Computed values

## O-deficient site (V_O) with 2 H added, close to the a-SiO$_2$/a-InGaZnO$_4$ interface, 5.6 Å into the amorphous SiO2 from interface 2
HSE06 results
remark: one site in one model; the passivant doesn't stay bonded at the defect; binding against interstitial H probably comes from the glass's unlike sites, not an attraction; includes a wider rearrangement of the stack; an unsure charge correction; its depth differs with its charge; not checked against measurements
binding energy of 2 H atoms relative to separate interstitials 4.1 Å into amorphous SiO$_2$ (positive if bound), Fermi level in the middle of the amorphous InGaZnO$_4$ band gap: 1.69 eV